formula & symmetry & functional & result \\
\hline
PdRh$_{2}$Sn$_{4}$ & R-3m, rhombohedral & r²SCAN & interband ε2 (0.5 eV) 50; interband ε2 (0.75 eV) 44; interband ε2 (1 eV) 24; interband ε2 (1.25 eV) 16; interband ε2 (1.5 eV) 14; interband ε2 (2 eV) 13 \\
SSe$_{2}$Sn$_{2}$ & Immm, orthorhombic & r2SCAN+rVV10 & interband ε2 (0.5 eV) 14; interband ε2 (0.75 eV) 12; interband ε2 (1 eV) 8.6; interband ε2 (1.25 eV) 6.1; interband ε2 (1.5 eV) 7.0; interband ε2 (2 eV) 13 \\
Au$_{5}$Y & Cm, monoclinic & r²SCAN & interband ε2 (0.5 eV) 137; interband ε2 (0.75 eV) 49; interband ε2 (1 eV) 22; interband ε2 (1.25 eV) 17; interband ε2 (1.5 eV) 20; interband ε2 (2 eV) 17 \\
Fe$_{2}$MnMo & F-43m, cubic & r²SCAN & interband ε2 (3 eV) 26; interband ε2 (5 eV) 9.9 \\
Ba4Pd3Si & Pmm2 & r²SCAN & interband ε2 (3 eV) 11; interband ε2 (5 eV) 4.1 \\
SnTi$_{5}$ & P-62m, hexagonal & r²SCAN & interband ε2 (0.5 eV) 44; interband ε2 (0.75 eV) 40; interband ε2 (1 eV) 43; interband ε2 (1.25 eV) 36; interband ε2 (1.5 eV) 34; interband ε2 (2 eV) 21 \\
TiMnFe2 & P4/mmm & r²SCAN & interband ε2 (0.5 eV) 42; interband ε2 (0.75 eV) 32; interband ε2 (1 eV) 34; interband ε2 (1.25 eV) 29; interband ε2 (1.5 eV) 27; interband ε2 (2 eV) 24 \\
Cd$_{3}$Sc & P6$_{3}$/mmc, hexagonal & r²SCAN & interband ε2 (0.5 eV) 87; interband ε2 (0.75 eV) 64; interband ε2 (1 eV) 35; interband ε2 (1.25 eV) 28; interband ε2 (1.5 eV) 19; interband ε2 (2 eV) 14 \\
TaIr3 & P63/mmc & r²SCAN & interband ε2 (3 eV) 31; interband ε2 (5 eV) 16 \\
NbPtTa & Fmm2, orthorhombic & r²SCAN & interband ε2 (3 eV) 18; interband ε2 (5 eV) 14 \\
C$_{3}$GaNb$_{4}$ & P6$_{3}$/mmc, hexagonal & r²SCAN & interband ε2 (3 eV) 17; interband ε2 (5 eV) 11 \\
Cu$_{9}$Mg$_{2}$Zr & R-3m, rhombohedral & r²SCAN & interband ε2 (0.5 eV) 174; interband ε2 (0.75 eV) 79; interband ε2 (1 eV) 42; interband ε2 (1.25 eV) 30; interband ε2 (1.5 eV) 20; interband ε2 (2 eV) 14 \\
C$_{2}$RhSr & P4$_{1}$, tetragonal & r²SCAN & interband ε2 (0.5 eV) 52; interband ε2 (0.75 eV) 18; interband ε2 (1 eV) 8.4; interband ε2 (1.25 eV) 7.1; interband ε2 (1.5 eV) 7.6; interband ε2 (2 eV) 7.7 \\
RuIrSi2 & Cm & r²SCAN & interband ε2 (3 eV) 21; interband ε2 (5 eV) 11 \\
MgPt2Ag & P4/mmm & r²SCAN & interband ε2 (3 eV) 12; interband ε2 (5 eV) 5.6 \\
InLaRu & C2/m, monoclinic & r²SCAN & interband ε2 (0.5 eV) 48; interband ε2 (0.75 eV) 48; interband ε2 (1 eV) 41; interband ε2 (1.25 eV) 39; interband ε2 (1.5 eV) 33; interband ε2 (2 eV) 22 \\